Computed values

We ran PBEsol+D3 on an isolated sheet of S3Sb2 (under an in-plane biaxial strain of -1%) and found that its E_vac − E_VBM is 5.9 eV. We ran PBEsol on an isolated sheet of BrGe2N and found that its E_vac − E_VBM is 5.1 eV. We ran PBE on an isolated sheet of Bi3SbTe6 (under an in-plane biaxial strain of +2%) and found that its E_vac − E_VBM is 5.3 eV. We ran r²SCAN+rVV10 on a sheet of SnMgO2 and found that its E_vac − E_VBM is 5.4 eV. When an isolated sheet of Cl2Sn is calculated with PBEsol, the E_vac − E_VBM is 6.6 eV. When an isolated sheet of Mo2S3Se is calculated with rSCAN (remark: doubtful), the E_vac − E_VBM is 5.8 eV. When a sheet of HfSnS4 is calculated with LDA, the E_vac − E_VBM is 6.6 eV. When an isolated sheet of SnTe (uniaxial strain of -0.75% in the sheet plane, transverse to the shortest primitive vector) is calculated with RPBE (remark: doubtful: the k-points may have missed a band edge, or a crossing of bands), the E_vac − E_VBM is 3.8 eV. We ran PBE on an isolated sheet of Sb3ScSe2Te4 (remark: doubtful) and found that its E_vac − E_VBM is 4.8 eV. We ran r2SCAN on an isolated sheet of CaCl4Zn (under an in-plane biaxial strain of +0.75%) and found that its E_vac − E_VBM is 8.3 eV. We ran PBE on an isolated sheet of GeS8Sn3 and found that its E_vac − E_VBM is 7.0 eV. We ran PBE on a sheet of WMoS4 and found that its E_vac − E_VBM is 5.8 eV. We ran PBEsol on an isolated sheet of S3SeSn2 (uniaxial ε = +1.5% along the shortest lattice translation) and found that its E_vac − E_VBM is 6.3 eV. When an isolated sheet of MgO2Pb is calculated with HSE06@PBE (remark: doubtful), the E_vac − E_VBM is 5.0 eV. We ran LDA on an isolated sheet of Bi4GeSnTe8 (uniaxial strain of +2% in the sheet plane, transverse to the shortest primitive vector) (remark: doubtful: the k-points may have missed a band edge, or a crossing of bands) and found that its E_vac − E_VBM is 5.4 eV. We ran PBEsol on an isolated sheet of CdS2Sn (remark: doubtful) and found that its E_vac − E_VBM is 5.8 eV.